First-principles data

formula  system  method  calculated minimum direct band gap [eV]
Bi₂Se₂Te  two-dimensional structure, 180°-twisted bilayer, Se-on-Te stacking  HSE06@PBE  1.349
BP  two-dimensional structure, 180°-twisted bilayer with B in the hollow position  HSE06 hybrid DFT  0.889
Ga₂TeSe  two-dimensional structure, bilayer, parallel stacking, Te over Ga  HSE06@PBE  1.617
tin sulfide SnS₂  two-dimensional structure, bilayer, parallel stacking, S over Sn  PBE+D3(BJ)  1.571
Bi₂Te₂Se  two-dimensional structure, bilayer, parallel stacking, Te over Se  HSE06 hybrid DFT  0.870
gallium selenide GaSe  two-dimensional structure, 2L, θ = 180°, Se atop Se  r2SCAN meta-GGA  2.164